| formula | symmetry | case | method | magnetization M [μB/atom] |
|---|---|---|---|---|
| RuCoNi | P21/m | (010) surface, 3.8 Å film | DFT-PBEsol | 0.71 |